Simulation summary

Within r²SCAN, CuAu-ordered InCuTe2 in P-4m2 is found to have a frequency of the highest optical mode at Γ in the computed cell of 178.2 cm-1. RuTaN in P4/nmm was studied in PET-OMat-S (machine-learned potential), where its frequency of the highest optical mode at Γ in the computed cell equals 602.3 cm-1. Within HSE, ZnHgCd2Se3S in Pmm2 is found to have a frequency of the highest optical mode at Γ in the computed cell of 264.3 cm-1 and a ΔH_mix relative to Cd2HgZnSe4 (Pmm2) and Cd2HgZnS4 (Pmm2) of 3.137 meV per atom. Within MACE-MPA-0 (machine-learned potential), SrNiAgSi2 in F222 is found to have a frequency of the highest optical mode at Γ in the computed cell of 337.8 cm-1. Cd3BaO4 in Cmmm was studied in HISS, where its frequency of the highest optical mode at Γ in the computed cell equals 585.2 cm-1. Within r²SCAN+D3(BJ)-ATM, NbTaSrBa3O9 in P3m1 is found to have a frequency of the highest optical mode at Γ in the computed cell of 840.7 cm-1. Sn2AlLiO6 in R3 was studied in r²SCAN, where its frequency of the highest optical mode at Γ in the computed cell equals 723.0 cm-1. Within r²SCAN, RbCdSbBr2Cl4 in C2 is found to have a frequency of the highest optical mode at Γ in the computed cell of 233.0 cm-1 and a ΔH_mix relative to RbCdSbCl6 (P312) and RbCdSbBr6 (P312) of -1.554 meV per atom.